Simulation summary

| formula | symmetry | case | method | remark | result |
|---|---|---|---|---|---|
| solid Sm(C4H14NSi2)3(thf)2 (C4H14NSi2 has SMILES C[SiH](C)[N-][SiH](C)C) | - | molecular crystal, space group P21/c, 4 formula units per primitive cell | r²SCAN+rVV10//rev-vdW-DF2 | the same calculation in rev-vdW-DF2 missed its lab check on differences between like compounds | static sublimation energy (no vibrations) 170.4 kJ/mol; sublimation enthalpy at 298 K (estimated as the static energy minus 2RT) 165.4 kJ/mol |
| substitutional Pt on the Ru site in amorphous Ru$_{80}$P$_{20}$ | - | mean over sites | PBEsol on r²SCAN geometries | not checked against measurements; a learned potential made the glass; sites were chosen for an easy hop of the host's atom | binding energy to a neighbouring Ru vacancy (positive if they attract) 0.25 eV; barrier to hop into a neighbouring Ru vacancy 0.97 eV |
| β-Si$_3$N$_4$(0001) termination carrying 6.0 NH$_2$ + 6.0 NH per nm² | - | Si atom (in Cl5H5HfN3Si2; bonded to 3 Cl and Si) of the adsorbed product of the step Hf-N-H* + Si2Cl6 → Hf-N-Si(SiCl3)Cl2* + HCl (earlier: HfCl4 binds at N-H and loses Cl as HCl, then NH3 replaces the grafted group's Cl with NH2, releasing HCl (three times); SiCl3 = trichlorosilyl), coverage 0.67 per nm² | r²SCAN ΔSCF on r²SCAN+rVV10 geometries | its lab check passed, but had no case like this; the product may have lower forms | core-level Si 2p3/2 binding energy (from the vacuum level of the adsorbate-free surface, calibrated to one measured line) 105.93 eV; core-level Si 2p3/2 binding-energy shift (relative to the substrate's own line) 1.26 eV; initial-state part of the Si 2p3/2 shift (relative to the substrate's own line) 1.31 eV; final-state (screening) part of the Si 2p3/2 shift (relative to the substrate's own line) -0.05 eV |
| substitutional Al on a threefold-coordinated Si site with three C neighbors near the 4H-SiC/SiO$_2$ interface (polar faces) | - | 0.8 Å into the 4H-SiC from interface 1, the Si face, (0001), of 4H-SiC against SiO2 | HSE06 | one site in one model; this method missed its lab check | isotropic Al-27 hyperfine coupling of the atom with the most spin (charge state -1) 692.7 MHz |
| Hf$_{0.5}$Zr$_{0.5}$O$_2$ with the monoclinic P21/c structure, Ga acceptors on 12.5% of the cation sublattice, O-site vacancies (3.12%) providing charge compensation | - | clamped to the polar phase's (001) plane at 0% biaxial strain, in its own lowest orientation, one quasi-random Hf14Zr14Ga4O62 cell | r²SCAN+rVV10 | not checked against measurements | energy relative to the polar Pca21 film -26.1 meV per formula unit |
| α-cristobalite SiO2(101) with 4.9 single silanols per nm² | - | band of the Si-O stretch of OH bonded to Hf and Si (mixed with the torsion of OH bonded to Si; 2 modes per cell) at the reacting site before the step Hf-O-H* + Zr(NMe2)4 → Hf-O-Zr(NMe2)3* + HNMe2 (earlier: HfCl4 binds at O-H and loses Cl as HCl, then H2O replaces the grafted group's Cl with OH, releasing HCl (three times)), 1.6 nm² cell | r²SCAN+rVV10 | such values missed their lab check in r2SCAN+rVV10 | harmonic wavenumber of the band's lowest mode 839 cm-1; harmonic wavenumber of the band's highest mode 857 cm-1; harmonic wavenumber (as seen by a field normal to the surface) 856 cm-1; harmonic wavenumber (as seen by a field parallel to the surface) 842 cm-1 |
| α-SnO | P4/nmm | In on Sn's site next to N on O's site, charge 0, Cs symmetry, local vibrational mode: the 2nd highest of 2 | RPBE at r²SCAN's lattice | its lab check passed, but had no case like this | harmonic wavenumber 553 cm-1 |
| a bilayer of HfSSe (Se-Hf-S from the bottom) on ZrS2 with its upper layer shifted 1/6 of the cell's long diagonal from AbC CaB stacking | - | sites lettered from the bottom, anions in capitals, strained to a common lattice, AbC AbC is at 1/3 | r²SCAN+rVV10 | not checked against measurements | energy relative to AbC AbC stacking 49.25 meV per unit cell; interlayer spacing between the facing atomic planes 3.408 Å; electrostatic potential step (vacuum above minus below) 90.0 mV |
| gas-phase ligand exchange WH2Cp2 + AlI3 → WHCp2I + AlHI2 | - | - | PW6B95-D3(BJ)//ωB97X-D3(BJ) | not checked against measurements; the saddle lies below the separated products | activation enthalpy at 298 K (from separated reactants, singlet path) 16.4 kJ/mol |
| AlN(10-10) fully covered with Al-OH and N-H groups (one OH per top Al, one H per top N) | - | Ga atom (bonded to 3 C, and to O of the surface) of intact adsorbed GaMe3, coverage 1.08 per nm² | r²SCAN ΔSCF on r²SCAN+rVV10 geometries | not checked against measurements; the surface is metastable, as it has a lower form | core-level Ga 2p3/2 binding-energy shift (relative to Ga bonded to 3 C in gaseous GaMe3) -2.14 eV; initial-state part of the Ga 2p3/2 shift (relative to Ga bonded to 3 C in gaseous GaMe3) -1.11 eV; final-state (screening) part of the Ga 2p3/2 shift (relative to Ga bonded to 3 C in gaseous GaMe3) -1.03 eV |
| amorphous indium zinc oxide with an atomic In:Zn ratio of 1:2 | - | O atom (bonded to 4 Zn; 2.61 Å from the defect) at an O vacancy holding two H (charge +2; as one H on metal and a hydroxyl; the missing O was bonded to 1 In and 3 Zn; nearest metals Zn at 1.9 Å, Zn at 2.0 Å, In at 2.2 Å, Zn at 2.2 Å and Zn at 2.8 Å) | r2SCAN | such values missed their lab check; a learned potential made the glass | quadrupole coupling C_Q of ¹⁷O -2.54 MHz; field-gradient asymmetry η 0.35 |
| TaC | Fm-3m | Sn on C's site, rich limits set by the pure elements or spontaneous vacancies, ignoring other compounds | RPBE on r²SCAN geometries | not checked against measurements | solution energy (Ta-rich, Sn from bulk Sn) 8.05 eV; solution energy (C-rich, Sn from bulk Sn) 8.47 eV |
| amorphous indium gallium oxide with an atomic In:Ga ratio of 1:1 | - | O atom (bonded to 3 In; 3.59 Å from the defect) at interstitial H (charge -1; as a hydroxyl; nearest metals Ga at 2.3 Å, Ga at 2.5 Å, In at 2.5 Å, In at 3.2 Å and In at 3.2 Å) | HSE06 on r²SCAN geometries | such values missed their lab check; a learned potential made the glass; metals trap two of the electrons, and in HSE06 such forms are almost never as stable as charge +1; includes a lasting rearrangement of the glass | quadrupole coupling C_Q of ¹⁷O 5.69 MHz |
| breaking of the Ge-H bond by aqueous NH$_2$O⁻ in germanium modeled as the cluster GeH(GeH$_3$)$_2$-H | - | 3 further explicit waters, etchant at 1 mol/L, associative path | ωB97M-V/SMD//B3LYP-D4 | this method missed its lab check; no saddle was found, so a constrained structure stands in for it | Gibbs energy of the first transition state relative to the separated reactants (Ge-O forms, 25 °C) 66.3 kJ/mol |
| Rh(100): BH$_2$OC(CF$_3$)(CHC(CF$_3$)(O))* -> BHOC(CF$_3$)(CHC(CF$_3$)(O))* + H* | - | - | harmonic transition-state theory on RPBE//rev-vdW-DF2 | - | log10 of the backward rate constant in s⁻¹ (300 °C, per site at unit coverages) 8.3; log10 of the reaction probability per collision from the gas (300 °C) -1.4 |
| the reactant complex of the gas-phase oxidative addition Mo(CH2CHCHCH2)2 + Si2H6 → Mo(CH2CHCHCH2)2(SiH3)2 | - | triplet | ωB97M-V//ωB97X-D3(BJ) | not checked against measurements | enthalpy at 298 K relative to the separated reactants -46.8 kJ/mol |
| near-interface Ge dangling bond (three O neighbours) with an extra Br, GeO$_2$ on Ge(001) | - | 3.6 Å into the amorphous GeO2 from interface 2 | HISS | one site in one model; the site was built around H, so may be tight; a lower structure may be missing; not checked against measurements | binding energy (positive if bound) relative to a free Br atom (Fermi level at the VBM of Ge) 2.66 eV; binding energy (positive if bound) relative to a free Br atom (Fermi level at the CBM of Ge) 2.75 eV |
| m-hafnium oxide | - | $\mathrm{Al_{Hf}}$-$\mathrm{W_{Hf}}$ pair, in its lowest form at each charge | HSE06 | not checked against measurements | relaxation volume (charge -1, Fermi level at the valence band top) -7.4 Å³; relaxation volume (charge -1, Fermi level at the conduction band bottom) -7.5 Å³ |
| amorphous InGaZnO$_4$ surface with 6.9 OH groups per square nanometer | - | reaction O-ZnCl* + H2O → O-Zn(OH)* + HCl (co-reactant's ligand exchange; following O-H* + ZnCl2 → O-ZnCl* + HCl; the grafted Zn is bonded to one O and one OH of the surface), 1.16 nm² cell | HSE06-D3(BJ)//r²SCAN+rVV10 | not checked against measurements; one patch of a glass that a learned potential made | adsorption energy before reaction (negative if bound) -1.03 eV; reaction energy (from the separated reactants to the separated products) 1.54 eV; reaction energy (from the separated reactants to the separated products, at the best site found) 0.93 eV |
| amorphous In-Ga-Zn oxide (In:Ga:Zn = 5:1:3) | - | O atom (of a hydroxyl; neighbours Ga at 1.87 Å (which has 4 O), In at 2.18 Å (5 O); H at 0.990 Å; 0.99 Å from the defect) at interstitial H (charge +1; as a hydroxyl; nearest metals In at 2.5 Å, Ga at 2.5 Å, Zn at 2.9 Å, In at 2.9 Å and In at 3.1 Å), 1 eV broadening, energy scale calibrated to ZnO's measured peak | r²SCAN with half a core hole | such values missed their lab check; a learned potential made the glass; includes a lasting rearrangement of the glass | onset of the O K-edge absorption (where the cross-section reaches 0.25 Mb) 533.65 eV; centroid of the O K-edge absorption (over 528 to 548 eV) 540.18 eV; peak energy of the O K-edge absorption (1st of 3 peaks) 538.4 eV; peak energy of the O K-edge absorption (2nd of 3 peaks) 540.5 eV; peak energy of the O K-edge absorption (3rd of 3 peaks) 542.4 eV |
| cubic carbon (C) | Fd-3m | $\mathrm{Al_{C}}$-$\mathrm{N_{C}}$ pair, charge -2, Cs symmetry, local vibrational mode: the only one | r2SCAN | - | harmonic wavenumber 1484 cm-1; harmonic wavenumber (96-site cell, one k-point) 1526 cm-1; harmonic wavenumber (¹⁵N in place of ¹⁴N at the defect's N) 1459 cm-1 |
| diamond cubic silicon | - | $\mathrm{Te_{Si}}$-$\mathrm{v_{Si}}$ pair, charge 0, spin 1, about C3v symmetry | PBEsol on HSE06 geometries | the ground state is unsure | net spin on all the Si atoms 1.97 electrons; net spin on all the Te atoms 0.03 electrons |
| gas-phase dissociative electron attachment e⁻ + ScCl2(OtBu) → ScCl(OtBu) + Cl⁻ | - | - | CCSD(T)//ωB97X-D3(BJ) | not checked against measurements | thermochemical threshold energy at 0 K 1.79 eV |
| amorphous indium gallium oxide with an atomic In:Ga ratio of 3:1 | - | O atom (bonded to 2 In and 1 Ga; 3.18 Å from the defect) at an O vacancy (charge 0; the missing O was bonded to 4 In; nearest metals In at 1.7 Å, In at 2.3 Å, In at 2.6 Å, In at 2.7 Å and Ga at 2.9 Å) | HSE06 on r²SCAN geometries | such values missed their lab check; a learned potential made the glass; it may ionize in a larger cell | quadrupole coupling C_Q of ¹⁷O 4.07 MHz |
| gas-phase ligand exchange between Sc(N(CH$_3$)$_2$)3 and SiH$_4$ yielding Sc(N(CH$_3$)$_2$)2(SiH$_3$) and HN(CH$_3$)$_2$ | - | - | transition-state theory with Eckart tunneling on ωB97M-V//ωB97X-D3(BJ) | not checked against measurements | log10 of the rate constant in cm³ molecule⁻¹ s⁻¹ (100 °C, high-pressure limit) -20.4; log10 of the rate constant in cm³ molecule⁻¹ s⁻¹ (200 °C, high-pressure limit) -18.5; log10 of the rate constant in cm³ molecule⁻¹ s⁻¹ (300 °C, high-pressure limit) -17.4; log10 of the rate constant in cm³ molecule⁻¹ s⁻¹ (400 °C, high-pressure limit) -16.6 |
| wurtzite-type ZnO with sodium substituted on 16.7% and boron on 16.7% of the cation sites | - | stress-free, one quasi-random Zn32Na8B8O48 cell | r²SCAN+rVV10 | - | effective coordination number of Zn 3.7; mean bond length of Zn 1.956 Å; effective coordination number of Na 4.0; mean bond length of Na 2.216 Å; effective coordination number of B 3.1; mean bond length of B 1.406 Å |
| hexagonal tungsten disulfide (WS$_2$) | P6$_3$/mmc | 2H polytype, in tension along [0001], other stresses relaxed | rev-vdW-DF2 | - | true tensile stress (at 10% tensile strain) 1.83 GPa; true tensile stress (at 12.5% tensile strain) 1.82 GPa; true tensile stress (at 15% tensile strain) 1.72 GPa |
| sinoite (disilicon dinitride oxide) | - | $\mathrm{O_{N}}$ defect, net spin 0 μB at charge -1 and 1 μB at charge -2, in a metastable form at charge -1 | HSE06 | one charge is never the lowest (negative U); such values missed their lab check | relaxation energy (charge -1, from the geometry of charge -2) 1.80 eV; Huang Rhys factor (charge -1, from the geometry of charge -2) 55; effective phonon energy (charge -1, along the -1/-2 configuration coordinate) 29 meV; effective phonon energy (charge -2, along the -1/-2 configuration coordinate) 32 meV; emission width at 0 K (hole capture at charge -2) 0.54 eV |
| dissociation of adsorbed NO into adsorbed N and O on Si/Ti-terminated Ti$_5$Si$_3$(0001) | - | - | optB88-vdW//rev-vdW-DF2 | the same calculation in rev-vdW-DF2 missed its lab check; the program warned about an electronic state | activation barrier from the adsorbed reactant 0.14 eV |
| Zn-substituted 4H-SiC (P63mc, 2.78% of Si atoms replaced, dopant density 1.3×10²¹ cm⁻³) | - | periodic array of neutral dopants, site beside 4 C (hexagonal), at the undoped r2SCAN lattice, site symmetry 3m, no spin-orbit coupling | LAK on r²SCAN geometries | not checked against measurements; another form is close in energy, and other methods may prefer it | magnetic moment per dopant 1.97 μB; magnetic moment on Zn 0.19 μB; magnetic moment on Zn's neighbors 0.69 μB |
| polar orthorhombic HfO$_2$ (space group Pca2_1) with 3.12% of the cations replaced by La and 1.56% of the anions replaced by H | - | stress-free, one quasi-random Hf31LaO63H cell | LDA | not checked against measurements | Hill bulk modulus 231 GPa; Hill shear modulus 116 GPa |
| MgZnO2 | Pmc21 | Ce on Zn's site, an ordered alloy | r²SCAN with HSE06 band edges | a further charge may be stable; not checked against measurements | highest stable charge 2 e; lowest stable charge 0.00 e |